{"compound": "single Si vacancy at the mixed Hf/Si-terminated HfSi(001) surface (FeB type)", "system": "bulk-truncated surface, most stable termination", "method": "r2SCAN + transition-state theory with r2SCAN vibrations", "remark": "this method missed its lab check on pure metals' adatoms; uses lower magnetic states in which it wasn't relaxed; this ideal face wouldn't be stable in equilibrium", "log10 of the defect's own diffusion coefficient in cm²/s at 300 °C (across [010])": -26.1, "log10 of the surface mass-transport diffusivity δD in cm³/s at 100 °C (across [010], stoichiometric crystal)": -69.5, "log10 of the surface mass-transport diffusivity δD in cm³/s at 300 °C (across [010], stoichiometric crystal)": -48.0, "log10 of the surface mass-transport diffusivity δD in cm³/s at 400 °C (across [010], stoichiometric crystal)": -42.0}
{"compound": "HfAl", "space_group": "Cmcm", "system": "Hf vacancy defect", "method": "RPBE + transition-state theory with r2SCAN vibrations", "remark": "the same calculation in r2SCAN missed its lab check on diffusion in compounds", "log10 of the defect's own diffusion coefficient in cm²/s at 300 °C (along a)": -16.9}
{"compound": "nickel monosilicide", "space_group": "Pnma", "system": "nickel-on-silicon-site plus silicon monovacancy pair", "method": "RPBE + transition-state theory with r2SCAN vibrations", "remark": "the same calculation in r2SCAN missed its lab check on diffusion in compounds; its lowest form is Ni vacancy plus 2 × Ni on Si's site", "log10 of the defect's own diffusion coefficient in cm²/s at 300 °C (along b)": -9.0}
{"compound": "pentatungsten trisilicide", "space_group": "I4/mcm", "system": "silicon-on-tungsten-site plus tungsten monovacancy pair", "method": "r2SCAN + transition-state theory with r2SCAN vibrations", "remark": "this method missed its lab check on diffusion in compounds; a lower path may exist; an unusually large prefactor, for which the harmonic approximation is untested", "log10 of the defect's own diffusion coefficient in cm²/s at 300 °C (along c)": -29.2}
{"compound": "titanium trialuminide", "space_group": "I4/mmm", "system": "V_Al-V_Ti divacancy, tetragonal D0_22-ordered, space group I4/mmm (No. 139)", "method": "r2SCAN + transition-state theory with r2SCAN vibrations", "remark": "this method missed its lab check on diffusion in compounds; uses lower magnetic states in which it wasn't relaxed", "log10 of the defect's own diffusion coefficient in cm²/s at 300 °C (in the basal plane)": -14.4}
{"compound": "V_Rh at the Si-terminated (001) surface of MnP-type RhSi", "system": "bulk-truncated surface, most stable termination", "method": "PBEsol + transition-state theory with r2SCAN vibrations", "remark": "the same calculation in r2SCAN missed its lab check on pure metals' adatoms; a lower path may exist; may depend on the cell's size; this ideal face wouldn't be stable in equilibrium", "log10 of the defect's own diffusion coefficient in cm²/s at 300 °C (along [010])": -10.3}
{"compound": "the Al vacancy on Al/Ni-terminated CsCl-type NiAl(110)", "system": "ideal cut", "method": "RPBE + transition-state theory with r2SCAN vibrations", "remark": "the same calculation in r2SCAN missed its lab check on pure metals' adatoms", "log10 of the defect's own diffusion coefficient in cm²/s at 300 °C (across [001])": -15.6, "log10 of the surface mass-transport diffusivity δD in cm³/s at 100 °C (across [001], stoichiometric crystal)": -49.8, "log10 of the surface mass-transport diffusivity δD in cm³/s at 300 °C (across [001], stoichiometric crystal)": -35.6, "log10 of the surface mass-transport diffusivity δD in cm³/s at 400 °C (across [001], stoichiometric crystal)": -31.6}
{"compound": "Al vacancy on Al/Y-terminated D019 Al3Y(0001)", "system": "ideal bulk-truncated surface", "method": "RPBE + transition-state theory with r2SCAN vibrations", "remark": "the same calculation in r2SCAN missed its lab check on pure metals' adatoms; this ideal face wouldn't be stable in equilibrium", "log10 of the defect's own diffusion coefficient in cm²/s at 300 °C": -8.0, "log10 of the surface mass-transport diffusivity δD in cm³/s at 100 °C (stoichiometric crystal)": -25.2, "log10 of the surface mass-transport diffusivity δD in cm³/s at 300 °C (stoichiometric crystal)": -19.6, "log10 of the surface mass-transport diffusivity δD in cm³/s at 400 °C (stoichiometric crystal)": -18.1}
{"compound": "single Hf adatom on the mixed Hf/Si-terminated C49-HfSi2(001) surface", "system": "ideal bulk-truncated surface", "method": "RPBE + transition-state theory with r2SCAN vibrations", "remark": "the same calculation in r2SCAN missed its lab check on pure metals' adatoms; its lowest form is Hf on Si's site plus Si adatom; a lower path may exist; uses lower magnetic states in which it wasn't relaxed; this ideal face wouldn't be stable in equilibrium", "log10 of the defect's own diffusion coefficient in cm²/s at 300 °C (across [100])": -27.9, "log10 of the surface mass-transport diffusivity δD in cm³/s at 100 °C (across [100], stoichiometric crystal)": -75.8, "log10 of the surface mass-transport diffusivity δD in cm³/s at 300 °C (across [100], stoichiometric crystal)": -52.2, "log10 of the surface mass-transport diffusivity δD in cm³/s at 400 °C (across [100], stoichiometric crystal)": -45.6}
{"compound": "Si_ad on Lu/Si-terminated LuSi(001) (CrB prototype)", "system": "ideal bulk-truncated surface", "method": "RPBE + transition-state theory with r2SCAN vibrations", "remark": "the same calculation in r2SCAN missed its lab check on pure metals' adatoms; this ideal face wouldn't be stable in equilibrium", "log10 of the defect's own diffusion coefficient in cm²/s at 300 °C (across [100])": -15.7}
{"compound": "pentamolybdenum trisilicide", "space_group": "I4/mcm", "system": "Si self-interstitial", "method": "RPBE + transition-state theory with r2SCAN vibrations", "remark": "the same calculation in r2SCAN missed its lab check on diffusion in compounds", "log10 of the defect's own diffusion coefficient in cm²/s at 300 °C (in the basal plane)": -11.5}
{"compound": "isolated Ta adatom on C40-type TaSi2(10-11) with Si termination", "system": "terminating atoms displaced, lowest energy found at the periodicity of the truncated bulk", "method": "RPBE + transition-state theory with r2SCAN vibrations", "remark": "the same calculation in r2SCAN missed its lab check on pure metals' adatoms; its lowest form is Ta on Si's site plus Si adatom; a lower path may exist", "log10 of the defect's own diffusion coefficient in cm²/s at 300 °C (across [010])": -14.6, "log10 of the surface mass-transport diffusivity δD in cm³/s at 100 °C (across [010], stoichiometric crystal)": -48.5, "log10 of the surface mass-transport diffusivity δD in cm³/s at 300 °C (across [010], stoichiometric crystal)": -34.8, "log10 of the surface mass-transport diffusivity δD in cm³/s at 400 °C (across [010], stoichiometric crystal)": -31.0}
{"compound": "CuAl", "space_group": "C2/m", "system": "copper-on-aluminum-site plus aluminum monovacancy pair, lattice parameter β = 125 deg", "method": "RPBE + transition-state theory with r2SCAN vibrations", "remark": "the same calculation in r2SCAN missed its lab check on diffusion in compounds; its lowest form is Cu vacancy plus 2 × Cu on Al's site; a lower path may exist", "log10 of the defect's own diffusion coefficient in cm²/s at 300 °C (along a)": -12.1}
{"compound": "NbSi2", "space_group": "P6222", "system": "Si vacancy", "method": "r2SCAN + transition-state theory with r2SCAN vibrations", "remark": "this method missed its lab check on diffusion in compounds", "log10 of the defect's own diffusion coefficient in cm²/s at 300 °C (along c)": -9.6}
{"compound": "palladium silicide", "space_group": "P-62m", "system": "Pd self-interstitial", "method": "RPBE + transition-state theory with r2SCAN vibrations", "remark": "the same calculation in r2SCAN missed its lab check on diffusion in compounds; the vibrations may not be converged with the k-points; the crystal distorts easily, so it may depend on the cell; may be far off, as the crystal is nearly unstable", "log10 of the defect's own diffusion coefficient in cm²/s at 300 °C (in the basal plane)": -4.6}
{"compound": "the Al adatom on Al-terminated θ-CuAl2(001)", "system": "ideal cut, lowest-energy termination", "method": "PBEsol + transition-state theory with r2SCAN vibrations", "remark": "the same calculation in r2SCAN missed its lab check on pure metals' adatoms", "log10 of the defect's own diffusion coefficient in cm²/s at 300 °C": -6.1, "log10 of the surface mass-transport diffusivity δD in cm³/s at 100 °C (stoichiometric crystal)": -22.7, "log10 of the surface mass-transport diffusivity δD in cm³/s at 300 °C (stoichiometric crystal)": -17.9, "log10 of the surface mass-transport diffusivity δD in cm³/s at 400 °C (stoichiometric crystal)": -16.5}